Simulation summary

According to r2SCAN+U, Mg4VO5 (I4/m, No. 87) (remark: without scattering by spins) has a r2SCAN+U phonon thermal conductivity in the a direction at 300 K from Boltzmann transport theory of 33.13 W/mK, a lattice thermal conductivity along the b axis at 300 K (BTE, r2SCAN+U) of 33.13 W/mK, a lattice thermal conductivity along the c axis at 300 K (BTE, r2SCAN+U) of 34.48 W/mK, a largest principal value of the r2SCAN+U BTE lattice thermal conductivity tensor at 300 K of 34.48 W/mK and an orientation-averaged κph at 300 K with all elements monoisotopic (Boltzmann transport, r2SCAN with a Hubbard U correction) of 35.34 W/mK. At the r2SCAN+U level, Fe2O(PO4) (C2/c, No. 15) (remark: without scattering by spins) shows a r2SCAN+U phonon thermal conductivity in the a direction at 300 K from Boltzmann transport theory of 4.88 W/mK, a lattice thermal conductivity along the b axis at 300 K (BTE, r2SCAN+U) of 4.57 W/mK, a lattice thermal conductivity along the c axis at 300 K (BTE, r2SCAN+U) of 3.92 W/mK, a largest principal value of the r2SCAN+U BTE lattice thermal conductivity tensor at 300 K of 4.90 W/mK and an orientation-averaged κph at 300 K with all elements monoisotopic (Boltzmann transport, r2SCAN with a Hubbard U correction) of 4.29 W/mK. At the r2SCAN+U level, Cu2Ta4O11 (P212121) shows a r2SCAN+U phonon thermal conductivity in the a direction at 300 K from Boltzmann transport theory of 1.26 W/mK, a lattice thermal conductivity along the b axis at 300 K (BTE, r2SCAN+U) of 1.16 W/mK, a lattice thermal conductivity along the c axis at 300 K (BTE, r2SCAN+U) of 1.56 W/mK, a largest principal value of the r2SCAN+U BTE lattice thermal conductivity tensor at 300 K of 1.56 W/mK, a mean free path at which the normalized cumulative κph reaches 0.5 at 300 K in r²SCAN+U BTE calculations of 2.9 nm and an orientation-averaged κph at 300 K with all elements monoisotopic (Boltzmann transport, r2SCAN with a Hubbard U correction) of 1.34 W/mK. At the r2SCAN+U level, Li2NiGe3O8 (P4332, No. 212) (remark: without scattering by spins) shows a r2SCAN+U phonon thermal conductivity in the a direction at 300 K from Boltzmann transport theory of 14.94 W/mK, a lattice thermal conductivity along the b axis at 300 K (BTE, r2SCAN+U) of 14.94 W/mK, a lattice thermal conductivity along the c axis at 300 K (BTE, r2SCAN+U) of 14.94 W/mK, a largest principal value of the r2SCAN+U BTE lattice thermal conductivity tensor at 300 K of 14.94 W/mK and an orientation-averaged κph at 300 K with all elements monoisotopic (Boltzmann transport, r2SCAN with a Hubbard U correction) of 15.26 W/mK. According to r2SCAN+U, Cu4O3 (I41/amd) (remark: without scattering by spins) has a r2SCAN+U phonon thermal conductivity in the a direction at 300 K from Boltzmann transport theory of 16.98 W/mK, a lattice thermal conductivity along the b axis at 300 K (BTE, r2SCAN+U) of 16.98 W/mK, a lattice thermal conductivity along the c axis at 300 K (BTE, r2SCAN+U) of 12.51 W/mK, a largest principal value of the r2SCAN+U BTE lattice thermal conductivity tensor at 300 K of 16.98 W/mK and an orientation-averaged κph at 300 K with all elements monoisotopic (Boltzmann transport, r2SCAN with a Hubbard U correction) of 15.98 W/mK. According to r2SCAN+U, TbBiV2W2O12 (P21) (remark: without scattering by spins) has a r2SCAN+U phonon thermal conductivity in the a direction at 300 K from Boltzmann transport theory of 2.70 W/mK, a lattice thermal conductivity along the b axis at 300 K (BTE, r2SCAN+U) of 2.48 W/mK, a lattice thermal conductivity along the c axis at 300 K (BTE, r2SCAN+U) of 2.05 W/mK, a largest principal value of the r2SCAN+U BTE lattice thermal conductivity tensor at 300 K of 2.73 W/mK and an orientation-averaged κph at 300 K with all elements monoisotopic (Boltzmann transport, r2SCAN with a Hubbard U correction) of 2.41 W/mK. According to r2SCAN+U, Cu2MgO4 (I41/amd, No. 141) has a r2SCAN+U phonon thermal conductivity in the a direction at 300 K from Boltzmann transport theory of 34.23 W/mK, a lattice thermal conductivity along the b axis at 300 K (BTE, r2SCAN+U) of 34.23 W/mK, a lattice thermal conductivity along the c axis at 300 K (BTE, r2SCAN+U) of 6.01 W/mK, a largest principal value of the r2SCAN+U BTE lattice thermal conductivity tensor at 300 K of 34.23 W/mK, a mean free path at which the normalized cumulative κph reaches 0.5 at 300 K in r²SCAN+U BTE calculations of 47.6 nm and an orientation-averaged κph at 300 K with all elements monoisotopic (Boltzmann transport, r2SCAN with a Hubbard U correction) of 25.36 W/mK. According to r2SCAN+U, Ba2MnTaO6 (I4/mmm, No. 139) (remark: without scattering by spins) has a r2SCAN+U phonon thermal conductivity in the a direction at 300 K from Boltzmann transport theory of 7.64 W/mK, a lattice thermal conductivity along the b axis at 300 K (BTE, r2SCAN+U) of 7.64 W/mK, a lattice thermal conductivity along the c axis at 300 K (BTE, r2SCAN+U) of 5.28 W/mK, a largest principal value of the r2SCAN+U BTE lattice thermal conductivity tensor at 300 K of 7.64 W/mK and an orientation-averaged κph at 300 K with all elements monoisotopic (Boltzmann transport, r2SCAN with a Hubbard U correction) of 6.88 W/mK. According to r2SCAN+U, ZnNiO2 (R-3m, No. 166) (remark: without scattering by spins) has a r2SCAN+U phonon thermal conductivity in the a direction at 300 K from Boltzmann transport theory of 12.09 W/mK, a lattice thermal conductivity along the b axis at 300 K (BTE, r2SCAN+U) of 12.09 W/mK, a lattice thermal conductivity along the c axis at 300 K (BTE, r2SCAN+U) of 12.15 W/mK, a largest principal value of the r2SCAN+U BTE lattice thermal conductivity tensor at 300 K of 12.15 W/mK and an orientation-averaged κph at 300 K with all elements monoisotopic (Boltzmann transport, r2SCAN with a Hubbard U correction) of 12.37 W/mK. At the r2SCAN+U level, AgCuO2 (P2/m, No. 10) (remark: without scattering by electrons or spins) shows a r2SCAN+U phonon thermal conductivity in the a direction at 300 K from Boltzmann transport theory of 12.13 W/mK, a lattice thermal conductivity along the b axis at 300 K (BTE, r2SCAN+U) of 7.39 W/mK, a lattice thermal conductivity along the c axis at 300 K (BTE, r2SCAN+U) of 14.39 W/mK, a largest principal value of the r2SCAN+U BTE lattice thermal conductivity tensor at 300 K of 20.12 W/mK and an orientation-averaged κph at 300 K with all elements monoisotopic (Boltzmann transport, r2SCAN with a Hubbard U correction) of 11.85 W/mK. At the r2SCAN+U level, RbCrTiV2O8 (Cm, No. 8) (remark: without scattering by spins) shows a r2SCAN+U phonon thermal conductivity in the a direction at 300 K from Boltzmann transport theory of 4.06 W/mK, a lattice thermal conductivity along the b axis at 300 K (BTE, r2SCAN+U) of 13.23 W/mK, a lattice thermal conductivity along the c axis at 300 K (BTE, r2SCAN+U) of 4.45 W/mK, a largest principal value of the r2SCAN+U BTE lattice thermal conductivity tensor at 300 K of 13.23 W/mK and an orientation-averaged κph at 300 K with all elements monoisotopic (Boltzmann transport, r2SCAN with a Hubbard U correction) of 7.29 W/mK. According to r2SCAN+U, PbBiMnO4 (Pc, No. 7) (remark: without scattering by spins) has a r2SCAN+U phonon thermal conductivity in the a direction at 300 K from Boltzmann transport theory of 1.05 W/mK, a lattice thermal conductivity along the b axis at 300 K (BTE, r2SCAN+U) of 0.58 W/mK, a lattice thermal conductivity along the c axis at 300 K (BTE, r2SCAN+U) of 0.64 W/mK, a largest principal value of the r2SCAN+U BTE lattice thermal conductivity tensor at 300 K of 1.06 W/mK and an orientation-averaged κph at 300 K with all elements monoisotopic (Boltzmann transport, r2SCAN with a Hubbard U correction) of 0.76 W/mK. According to r2SCAN+U, TlTiVO5 (P212121, No. 19) has a r2SCAN+U phonon thermal conductivity in the a direction at 300 K from Boltzmann transport theory of 1.26 W/mK, a lattice thermal conductivity along the b axis at 300 K (BTE, r2SCAN+U) of 2.25 W/mK, a lattice thermal conductivity along the c axis at 300 K (BTE, r2SCAN+U) of 0.39 W/mK, a largest principal value of the r2SCAN+U BTE lattice thermal conductivity tensor at 300 K of 2.25 W/mK, a mean free path at which the normalized cumulative κph reaches 0.5 at 300 K in r²SCAN+U BTE calculations of 1.5 nm and an orientation-averaged κph at 300 K with all elements monoisotopic (Boltzmann transport, r2SCAN with a Hubbard U correction) of 1.31 W/mK.